Computed values

Mg2Zn2CdO5 [Imm2, #44]
functional: r2SCAN+D4
remark: doubtful: it includes the strain energy of another functional's geometry
mixing energy relative to Mg2Zn3O5 and Mg2Cd3O5 in the Imm2 structure: 5.514 meV/atom

Nb3Ge2 [P4/mbm, #127]
functional: PBEsol+DMFT
highest long-lived on-site d-electron moment in the paramagnetic (PM) phase: 0.121 μ_B
largest instantaneous d-shell magnetic moment: 1.733 μ_B
m*/m_band: 1.106

(100) YIrPtSi2 surface [P4/nmm, #129], 6.1 Å film
functional: PBEsol
work function: 4.38 eV

(001) Hf2Zn3 surface [Cmcm, #63], 8.4 Å film
functional: r2SCAN+SOC
remark: doubtful: it includes the strain energy of another functional's geometry
specific surface energy: 1.86 J/m^2

Ti2WNi [Fm-3m, #225]
functional: HSE06
density of states within about 0.4 eV of the Fermi energy: 0.403 states/eV per atom

(10-11) HfPt2O6 surface [P-31m, #162], 12.5 Å film
functional: r2SCAN+D3(BJ)
theoretical bandgap energy: 0.54 eV

(110) Cs2RbFeF6 surface [Fm-3m, #225], 13.0 Å film
functional: LDA
remark: doubtful: it includes the strain energy of another functional's geometry
specific surface energy: 0.37 J/m^2

ZnGa2S2TeSe [P1, #1]
functional: r²SCAN
transverse sound velocity v_t of the polycrystalline aggregate: 2.421 km s⁻¹
Debye temperature Θ_D from the average sound velocity: 276.7 K

Ti3Cu2O [P4_132, #213]
functional: SCAN
density of states within about 0.4 eV of the Fermi energy: 0.901 states/eV per atom

In2Ga4As5Sb [C2, #5]
functional: PBEsol
remark: doubtful: it relaxed to a cell whose proportions differ from the given one's by over 8%
theoretical occupied-unoccupied gap: 0.019 eV

(100) MgZrTiO5 surface [C2/m, #12], 10.0 Å film
functional: PBEsol
specific surface energy: 1.33 J/m^2

(010) Sc3InGaN5 surface [Imm2, #44], 9.0 Å film
functional: LDA
electron affinity (EA): 3.36 eV

Pt2S3 [R-3m, #166], neutral sulfur vacancy (site 3 of 3), 40-atom cell
functional: rVV10
remark: doubtful: the average over energy may be far from the value at the Fermi level itself, and can even change the other way
density of states within about 0.4 eV of the Fermi energy: 0.264 states/eV per atom

Au4Cu2Zn3, (001) slab, about 12 Å thick (on the ordered crystal's own axes), with Cd for the outermost Au
functional: BEEF-vdW
work function: 4.27 eV

NbMoSi [Pnma, #62]
functional: PBEsol
remark: without LO-TO splitting
maximum zone-center phonon frequency (no LO-TO splitting): 457 cm^-1

(001) LaIrO4 surface [P2_1/c, #14], 7.4 Å film
functional: r²SCAN
electron affinity (EA): 4.49 eV

(010) In5N2As2Sb surface [Cm, #8], 8.0 Å film
functional: r2SCAN+rVV10
theoretical lowest direct band-gap energy E_dir: 0.796 eV

(010) Ti4TaMn surface [C2/m, #12], 6.6 Å film
functional: r²SCAN
density of states within about 0.2 eV of the Fermi energy: 1.345 states/eV per atom

(010) LaRu2B2 surface [Fddd, #70], 6.8 Å film
functional: r²SCAN
mean NN distance: 2.226 Å
slab thickness between the outermost nuclei: 5.364 Å
minimum interatomic distance: 2.021 Å

Ga6Te3SeS2 [Cm, #8], isolated sheet, 2 layers
functional: HSE12s
remark: doubtful
electron affinity (EA): 3.34 eV

Ta4AlC3 [P6_3/mmc, #194], substitutional gold on the aluminum site, 25% Au
functional: r²SCAN
cell parameter a: 3.128 Å
length of lattice vector c: 24.19 Å
average distance from the dopant site to its 12 nearest neighbors: 3.021 Å
ΔV/V (per-atom volumes): 0.258 %

CaAl2O4 [P2_1/m, #11], substitutional bromine on the oxygen site (site 3 of 4), 1 in 16
functional: OFR2
remark: doubtful: it includes the strain energy of another functional's geometry
substitution energy: 7.13 eV

(10-11) Ti2PdCu2Zn2 surface [R-3m, #166], 10.8 Å film
functional: HISS
remark: doubtful: it includes the strain energy of another functional's geometry
specific surface energy: 1.73 J/m^2

Pd7Cu4Ga [P-3m1, #164]
functional: HSE12
density of states within about 0.4 eV of the Fermi energy: 0.246 states/eV per atom

L10 NiFe [P4/mmm, #123], substitutional aluminum on the iron site, 1 in 16
functional: r²SCAN
substitution energy: -0.84 eV

Ba2Sr4Bi3O2 [I4/mmm, #139]
functional: r²SCAN
cell parameter a: 5.114 Å
length of lattice vector c: 27.73 Å
density ρ: 5.881 g/cm^3
mean NN distance: 2.835 Å
minimum interatomic distance: 2.560 Å

ZnAlAsS [R3m], (11-20) surface, 3.9 Å film
functional: r2SCAN+rVV10
remark: doubtful: it includes the strain energy of another functional's geometry
specific surface energy: 0.65 J/m^2

Ba2Au7Bi [P-4m2], Pb substituting for Bi, 1 in 4
functional: r2SCAN-L
density of states within about 0.4 eV of the Fermi energy: 0.342 states/eV per atom

sodalite-type Mg4P6N12S, substitutional silver on the magnesium site, 25% Ag
functional: r²SCAN
net spin magnetization integrated over the cell: 0.997 μ_B
maximum atom-resolved spin moment: 0.272 μ_B

CaPb2O2Cl2, substitutional indium on the lead site in a sheet, 1 in 10
functional: HSE06
remark: doubtful
electron affinity (EA): 3.80 eV

V3Fe [Pm-3n], Al substituting for Fe, 1 in 8
functional: OFR2
density of states within about 0.4 eV of the Fermi energy: 0.876 states/eV per atom

Ti3Cr2C2N3 [R-3m, #166], neutral chromium vacancy, 40-atom cell, from the pure elements
functional: PET-OMat-S (machine-learned potential)
E_f: 2.38 eV